Simulation summary

## MgAg3, (0001) thin film, around 7 angstroms thick, outermost silver swapped out for zinc
hybrid DFT (HSE06) results
workfunction: 4.23 eV

## ordered Mg0.25Cd0.5Zn0.25O (P3m1, trigonal), neutral Cd_Mg (site 2 of 2), supercell of 48 atoms
DFT-PBEsol results
theoretical HOMO-LUMO energy gap ΔEHL: 0.000 eV

## MgPdF6 (R-3, rhombohedral), (10-10) facet, 4.3 Å thick film
DFT-PBEsol results
specific surface energy: 0.72 J/m^2

## K2NiO2 (I4/mmm, tetragonal), (110) facet, 8.3 Å thick film
LDA+U results
magnetic moment: 0.40 μB per atom